Relaxed structures from a DFT study of the gas-phase protolysis YCp3 + HCl → YCp2Cl + CpH

They can include metastable forms and fragments. Learned potentials proposed many of the starting structures.

The products' complex (15 C, 1 Cl, 16 H and 1 Y atoms, singlet), relaxed in ωB97X-D3(BJ):
33
pbc="F F F"
Y 0.661 0.445 0.376
C 2.822 -0.696 -0.488
H 3.752 -0.474 0.038
C 1.936 -1.768 -0.202
H 2.06 -2.508 0.588
C 0.861 -1.701 -1.116
H 0.021 -2.395 -1.169
C 1.088 -0.595 -1.982
H 0.44 -0.281 -2.801
C 2.304 0.014 -1.603
H 2.743 0.902 -2.057
C 0.03 1.463 2.719
H -0.384 2.471 2.727
C 1.407 1.134 2.772
H 2.229 1.849 2.834
C 1.525 -0.277 2.719
H 2.457 -0.843 2.753
C 0.221 -0.824 2.622
H -0.028 -1.886 2.579
C -0.702 0.254 2.629
H -1.79 0.168 2.6
C -2.377 -0.003 -2.624
H -2.497 -0.077 -3.706
C -2.421 -1.026 -1.744
H -2.588 -2.079 -1.979
C -2.201 -0.497 -0.388
H -2.223 -1.099 0.525
C -2.02 0.847 -0.458
H -1.921 1.543 0.379
C -2.111 1.282 -1.895
H -2.922 2.019 -2.037
Cl 0.813 2.849 -0.377
H -1.185 1.785 -2.23
